Computed values

With rev-vdW-DF2, we obtain for solid Ni(hfac)2(thf)2 (molecular crystal, sp. gr. P42/mnm, Z(primitive) = 2) a Ni-O bond length (avg.) of 2.021 Å, an intermolecular d<sub>min</sub>(C···C) of 3.42 Å, a shortest intermolecular d(F···C) of 3.17 Å and an intermolecular d<sub>min</sub>(H···H) of 2.39 Å.

With rev-vdW-DF2, we obtain for solid Ni(C4H11NO)(acac)2 (C4H11NO has SMILES CN(C)CCO) (molecular crystal, sp. gr. P-1, Z(primitive) = 2) a Ni-O bond length (avg.) of 2.039 Å, a Ni-N bond length (avg.) of 2.182 Å, a shortest intermolecular d(O···H) of 1.67 Å, a shortest intermolecular d(C···H) of 2.57 Å, an intermolecular d<sub>min</sub>(O···O) of 2.64 Å and a shortest intermolecular d(Ni···O) of 3.99 Å.